Computed values

Q: What does r2SCAN+rVV10 give for a free-standing (-111) film of 6 cation layers cut from monoclinic (P21/c) HfO2 (bare, doped with 2 Nd for Hf and 1 O vacancy per 44 Å² cell, dopants in the second cation layer) (remark: not checked against measurements)?
A: The average ECN of Nd is 7.1, the mean Nd bond distance is 2.367 Å, the average Bader effective charge of Nd is 2.15 e, the closest Nd···Nd contact distance is 3.63 Å, the minimum distance r_min from Nd to the O vacancy site is 3.45 Å and the average change in host bond vectors far from the dopant sites is 0.05 Å.